Calculations on Rb3NaMo2O8 (P-3m1) with r2SCAN yield a ⟨q_Bader⟩(Rb) of 0.88 e, a ⟨q_Bader⟩(Na) of 0.90 e, a ⟨q_Bader⟩(Mo) of 2.65 e and a ⟨q_Bader⟩(O) of -1.10 e.
Calculations on Ba2MgPtAu (P4/nmm, No. 129) with r2SCAN yield a calculated band gap of 0.00 eV.
With r2SCAN, we obtain for MgNb4Pt5 (P4/mmm, No. 123) a colour parameter L* of 83, a color coordinate a* of -1, a yellowness (b*) of 7 and a chroma C* of 7.
Calculations on La2MnPd3P4 (P-4m2, No. 115) with r2SCAN yield a net spin moment of 0.00 Bohr magnetons per atom.
Calculations on Nb3TeBr3Cl4 (P3m1, No. 156) with HSE06 yield a calculated smallest direct band-gap energy Eg,dir of 1.59 eV, a calculated fundamental gap including spin–orbit effects of 1.59 eV and a calculated SOC-corrected minimum direct gap of 1.59 eV.
Calculations on BaZnOSe (P3m1, No. 156) with r2SCAN yield a Zn quadrupolar coupling magnitude of 21.4 MHz, a highest NQR transition frequency for Zn of 6.42 MHz, an electric field gradient (EFG) Vzz at oxygen nuclei of 6.39 ×10²¹ V/m², an O-site field-gradient asymmetry parameter of 0.00, an O quadrupolar coupling magnitude of 3.96 MHz and a highest NQR transition frequency for O of 1.19 MHz.
With r2SCAN, we obtain for Ta6W5Al (Immm) a tantalum 5d occupation number per atom of 4.0, a band center ε_5d − EF of occupied Ta states of -2.22 eV, a tungsten 5d occupation number per atom of 5.0, a band center ε_5d − EF of occupied W states of -2.07 eV, an aluminum 3p occupation number per atom of 2.4 and a band center ε_3p − EF of occupied Al states of -3.11 eV.
With r2SCAN, we obtain for Pt3Cu4Au (I4/mmm, No. 139) a reflectivity (450 nm) of 57 %, a reflectivity (550 nm) of 58 %, a reflectivity (633 nm) of 63 % and a reflectivity (650 nm) of 65 %.
Calculations on Zr3TiNb3N8 (R-3m, No. 166) with r2SCAN yield a wavelength of the reflectance dip of 460 nm and a dip reflectance of 23 %.
Calculations on Y3AlSe2 (Immm) with HSE06 yield a calculated band gap of 0.00 eV.
With r2SCAN, we obtain for LaHfAuAs3 (P21/m, No. 11) a shortest Au–As distance of 2.57 angstrom, a shortest Hf–As distance of 2.71 angstrom and a shortest La–As distance of 2.99 angstrom.
With r2SCAN, we obtain for Tl2CdIn3F12 (R-3m, No. 166) a net spin moment of 0.00 Bohr magnetons per atom.